Simulation summary

Crystal, Case, Theory, σn at ε = 18% [GPa], σn at ε = 21% [GPa], σn at ε = 22.5% [GPa]
substitutional aluminum impurity at the Σ5 (210)[001] symmetric tilt grain boundary in face-centered cubic copper, "1 Al atom per 0.14 nm² of GB, loaded normal to the GB at 0 K, lateral dimensions fixed, 30-site bicrystal, minimum width 3.6 Å, GB spacing 12 Å, strain relative to the clean bicrystal length, tension positive", r2SCAN meta-GGA, 18.9, 19.4, 19.5